Calculated properties

tantalum tungsten silicide (TaWSi2) [P4/mmm, No. 123]
functional: PBEsol
formation enthalpy: 0.25 eV/atom

AgPtCu2Al8 [C222]
functional: r2SCAN
remark: doubtful: it includes the strain energy of another functional's geometry
formation enthalpy: -0.23 eV/atom

PbMgSSe [R3m, No. 160]
functional: PBE
formation enthalpy: -0.89 eV/atom

In2ScAlO6 [P4/mmm]
functional: MACE-MPA-0 (machine-learned potential)
formation enthalpy: -1.98 eV/atom

Au2Ga2SSe3 [P3m1]
functional: PBE+D3(BJ)
formation enthalpy: -0.14 eV/atom

copper lead oxide (Cu3PbO4) [Cm, No. 8]
functional: rev-vdW-DF2
formation enthalpy: -0.71 eV/atom

titanium hafnium oxide (Ti2HfO5) [Cm, No. 8]
functional: r2SCAN
formation enthalpy: -3.27 eV/atom

niobium hafnium oxide (NbHfO4) [Cmmm, No. 65]
functional: r2SCAN
formation enthalpy: -3.18 eV/atom

PtSeTe [P3m1, No. 156]
functional: vdW-DF-C09
remark: doubtful: it includes the strain energy of another functional's geometry
formation enthalpy: -0.26 eV/atom

lithium tantalum niobium oxide (Li2TaNbO6) [C2/c, No. 15]
functional: PBEsol
remark: doubtful: it includes the strain energy of another functional's geometry
formation enthalpy: -2.66 eV/atom

Nb4TaCN4 [P3m1, No. 156]
functional: PBEsol
remark: doubtful: it includes the strain energy of another functional's geometry
formation enthalpy: -1.15 eV/atom

Ti3HfSi2Ge2 [Pmm2, No. 25]
functional: BLYP
formation enthalpy: -0.28 eV/atom

MnFePd intermetallic [Fmm2, No. 42]
functional: MACE-MPA-0 (machine-learned potential)
formation enthalpy: 0.01 eV/atom

ordered Hf0.5Ti0.5N [P-6m2, No. 187]
functional: PBE
formation enthalpy: -1.63 eV/atom

sodium copper indium phosphide (Na2CuInP2) [P-4m2, No. 115]
functional: MS2
formation enthalpy: -0.29 eV/atom

SnGe2SiO8 [C2, No. 5]
functional: PBEsol
formation enthalpy: -1.91 eV/atom